Simulation summary

* SrCaCuZn (space group R3m, #160): r²SCAN+rVV10 electric field gradient Vzz at Sr -1.40 ×10²¹ V/m², electric field gradient asymmetry η at the strontium nucleus 0.00, unsigned quadrupole coupling constant (QCC) of Sr 10.3 MHz, highest Sr NQR frequency 1.72 MHz, electric field gradient Vzz at Ca 0.44 ×10²¹ V/m², electric field gradient asymmetry η at the calcium nucleus 0.00
* Y₈P₃Te₄Se (space group R3̄m, #166): r²SCAN+rVV10 electric field gradient Vzz at P -0.24 ×10²¹ V/m², electric field gradient asymmetry η at the phosphorus nucleus 0.34, electric field gradient Vzz at Se -0.45 ×10²¹ V/m², electric field gradient asymmetry η at the selenium nucleus 0.00
* Ca₃AlN₃ (space group P6₃/m, #176): r²SCAN electric field gradient Vzz at Ca 5.13 ×10²¹ V/m², electric field gradient asymmetry η at the calcium nucleus 0.11, unsigned quadrupole coupling constant (QCC) of Ca 5.06 MHz, highest Ca NQR frequency 1.08 MHz, electric field gradient Vzz at Al 7.26 ×10²¹ V/m², electric field gradient asymmetry η at the aluminum nucleus 0.00
* TiCrB₄ (space group Immm, #71): r²SCAN electric field gradient Vzz at Ti 0.96 ×10²¹ V/m², electric field gradient asymmetry η at the titanium nucleus 0.29, unsigned quadrupole coupling constant (QCC) of Ti 5.74 MHz, highest Ti NQR frequency 1.22 MHz, electric field gradient Vzz at Cr -2.28 ×10²¹ V/m², electric field gradient asymmetry η at the chromium nucleus 0.08
* Mg₄PtCu₂ (space group R3̄m, #166): r²SCAN electric field gradient Vzz at Cu -0.86 ×10²¹ V/m², electric field gradient asymmetry η at the copper nucleus 0.00, unsigned quadrupole coupling constant (QCC) of Cu 4.56 MHz, highest Cu NQR frequency 2.28 MHz
* Y3RhGa3Si2 (space group P-62m): r²SCAN electric field gradient Vzz at Y 2.50 ×10²¹ V/m², electric field gradient asymmetry η at the yttrium nucleus 0.70, electric field gradient Vzz at Rh 4.80 ×10²¹ V/m², electric field gradient asymmetry η at the rhodium nucleus 0.00, electric field gradient Vzz at Ga -9.13 ×10²¹ V/m², electric field gradient asymmetry η at the gallium nucleus 0.23
* barium hexafluorozirconate (BaZrF₆) (space group R3̄m, #166): r²SCAN electric field gradient Vzz at Ba 10.3 ×10²¹ V/m², electric field gradient asymmetry η at the barium nucleus 0.00, unsigned quadrupole coupling constant (QCC) of Ba 58.8 MHz, highest Ba NQR frequency 29.4 MHz, electric field gradient Vzz at Zr -6.58 ×10²¹ V/m², electric field gradient asymmetry η at the zirconium nucleus 0.00
* La₄Ru₂Ag₅ (space group P2/m, #10): r²SCAN electric field gradient Vzz at Ru -6.75 ×10²¹ V/m², electric field gradient asymmetry η at the ruthenium nucleus 0.13, unsigned quadrupole coupling constant (QCC) of Ru 75.1 MHz, highest Ru NQR frequency 22.5 MHz